{"compound": "bare monoclinic ZrO2(-111)", "system": "surface Zr atom (bonded to 7 O, and to S of the adsorbate; 1.5 Å below the adsorbate-free surface's top heavy atom) beside reacted MeSH (split into CH3S (on Zr) and H (on O)), coverage 0.75 per nm²", "method": "r2SCAN+rVV10", "remark": "other products may be lower", "distance from Zr to its nearest bonded O neighbour [Å]": 2.06, "distance from Zr to its farthest bonded O neighbor [Å]": 2.30, "substrate–adsorbate bond distance d(Zr–S) [Å]": 3.06}